Calculated properties

When Sb2 Zn3 (R-3c) is calculated with HSE06 hybrid DFT (remark: doubtful: it includes the strain energy of another functional's geometry), the energy of formation is 0.00 eV/atom. Measurements on Sb2 Zn3 (phase not stated) find a formation enthalpy of -30.5 kJ/mol (298 K).

When Al2 Ge8 H26 N4 (P-1) is calculated with rVV10, the energy of formation is 0.01 eV/atom.